Computed values

formula; case; theory; remark; result
clean (110) surface of molybdenum; band of the symmetric C-H stretch of CH3 bonded to Ga (one mode per cell) at the reacting site after the step GaMe3 → GaMe2* + Me*, 1.1 nm² cell; r²SCAN+rVV10; the product may have lower forms; "bond length averaged over the stretching bonds 1.093 Å; Cartesian spring constant between the bonded atoms along the internuclear axis 30.5 eV/Å²"
Q³ α-cristobalite SiO2(101) surface (4.9 SiOH nm⁻²); band of the O-H stretch of hydrogen-bonded OH bonded to Hf and Si (one mode per cell) at the reacting site before the step O-HfCl3* + H2O2 → O-HfCl2(OOH)* + HCl (earlier: HfCl4 binds at O-H and loses Cl as HCl), 1.6 nm² cell; rev-vdW-DF2; -; bond length averaged over the stretching bonds 0.990 Å
otherwise pristine 2×1-reconstructed silicon (001) surface; band of the Sn-H stretch of SnH bonded to three Si (one mode per cell) at the reacting site before the step H* + H* → H2(g) (at the two atoms of one dimer (Si-H and Sn-H)), 2.4 nm² cell; rev-vdW-DF2; -; bond length averaged over the stretching bonds 1.730 Å
β-Si3N4(0001) with 6.0 NH2 and 6.0 NH per nm²; band of the N-H stretch of NH bonded to two Si (one mode per cell) at the reacting site after the step N-H* + HfBr4 → N-HfBr3* + HBr, 1.5 nm² cell; r²SCAN+rVV10; the product may have lower forms; "bond length averaged over the stretching bonds 1.013 Å; Cartesian spring constant between the bonded atoms along the internuclear axis 41.0 eV/Å²"